- As2InRbZn (space group C2/m): GGA-PBEsol (remark: without LO-TO splitting) highest zone-center phonon 223 cm⁻¹
- CrFe2Rh3 (space group Cmmm): GGA-PBEsol (remark: doubtful; without LO-TO splitting) highest zone-center phonon 283 cm⁻¹
- AlInTe3 (space group P2_1/c): GGA-PBEsol (remark: without LO-TO splitting) highest zone-center phonon 333 cm⁻¹
- LaRhAsO (space group P4/nmm): GGA-PBEsol (remark: without LO-TO splitting) highest zone-center phonon 419 cm⁻¹
- ordered GaTe0.25S0.75 (space group Cm): PET-OMAD-S+D3(BJ) (machine-learned potential) (remark: without LO-TO splitting) highest zone-center phonon 348 cm⁻¹
- FeNb2Pd (space group P4/mmm): GGA-PBEsol (remark: without LO-TO splitting) highest zone-center phonon 228 cm⁻¹
- AsAuN2Ti4 (space group P-6m2): SevenNet-l3i5 (machine-learned potential) (remark: without LO-TO splitting) highest zone-center phonon 494 cm⁻¹
- Zn2SeTe (space group I-42d): Stillinger-Weber (force field) (remark: without LO-TO splitting) highest zone-center phonon 318 cm⁻¹
- FeNi4Pt3 (space group Immm): GGA-PBEsol (remark: without LO-TO splitting) highest zone-center phonon 254 cm⁻¹
- Ge2Rh3Zr (space group P6_3/mmc): MACE-MPA-0 (machine-learned potential) (remark: without LO-TO splitting) highest zone-center phonon 236 cm⁻¹
- Ir8Ti (space group I4/mmm): GGA-PBEsol (remark: without LO-TO splitting) highest zone-center phonon 277 cm⁻¹
- CoLaP2Pd (space group P4/nmm): PET-OMat-S (machine-learned potential) (remark: without LO-TO splitting) highest zone-center phonon 353 cm⁻¹
- Fe3N2 (space group Pnma): SevenNet-l3i5 (machine-learned potential) (remark: without LO-TO splitting) highest zone-center phonon 564 cm⁻¹
- Cu5Rh (space group C2/m): GGA-PBEsol (remark: without LO-TO splitting) highest zone-center phonon 263 cm⁻¹
- ordered Sc0.5In0.5N (space group Pmc2_1): GGA-PBEsol (remark: without LO-TO splitting) highest zone-center phonon 599 cm⁻¹
- FeTaTi2 (space group P4/mmm): PET-OMat-S (machine-learned potential) (remark: without LO-TO splitting) highest zone-center phonon 298 cm⁻¹
- Co3NiCu3 (space group I4mm): PET-OMat-S (machine-learned potential) (remark: without LO-TO splitting) highest zone-center phonon 277 cm⁻¹
- BiTe4Tl5 (space group C2/m): PET-MAD-S 1.6 (machine-learned potential) (remark: without LO-TO splitting) highest zone-center phonon 104 cm⁻¹
- ordered CdS0.6Te0.4 (space group R3m): Stillinger-Weber (force field) (remark: without LO-TO splitting) highest zone-center phonon 361 cm⁻¹
- GeNiY2 (space group P2_1/m): GGA-PBEsol (remark: without LO-TO splitting) highest zone-center phonon 199 cm⁻¹
- Bi3InSe6 (space group Cmc2_1): GGA-PBEsol (remark: without LO-TO splitting) highest zone-center phonon 221 cm⁻¹
- Ga3Sr2 (space group Fdd2): PET-OMat-S (machine-learned potential) (remark: without LO-TO splitting) highest zone-center phonon 164 cm⁻¹
- Ag2BaS2Se2Sn (space group C2): PET-OMat-S+D3(BJ) (machine-learned potential) (remark: without LO-TO splitting) highest zone-center phonon 328 cm⁻¹
- ordered In0.25Ga0.75P0.75Sb0.25 (space group P3m1): GGA-PBEsol (remark: without LO-TO splitting) highest zone-center phonon 362 cm⁻¹
- gallium orthotantalate (space group C2/m): GGA-PBEsol (remark: without LO-TO splitting) highest zone-center phonon 928 cm⁻¹
- SrLaIr2Ga2 (space group P-3m1): SevenNet-0 (machine-learned potential) (remark: without LO-TO splitting) highest zone-center phonon 205 cm⁻¹
- PtPd2Te3Se3 (space group P3m1): PET-OMat-S (machine-learned potential) (remark: without LO-TO splitting) highest zone-center phonon 202 cm⁻¹
- NiYZn3 (space group P2_1/m): PET-OMat-S (machine-learned potential) (remark: without LO-TO splitting) highest zone-center phonon 238 cm⁻¹
- Ti2MoGa2 (space group P4/mbm): GGA-PBEsol (remark: without LO-TO splitting) highest zone-center phonon 356 cm⁻¹
- ordered In0.6Al0.4P (space group C2): MACE-MPA-0+D3(BJ) (machine-learned potential) (remark: without LO-TO splitting) highest zone-center phonon 422 cm⁻¹
- CaMnNiP2 (space group I-4m2): LDA (remark: without LO-TO splitting) highest zone-center phonon 410 cm⁻¹
- ordered InP0.25Sb0.75 (space group R3m): PET-OMAD-S (machine-learned potential) (remark: without LO-TO splitting) highest zone-center phonon 294 cm⁻¹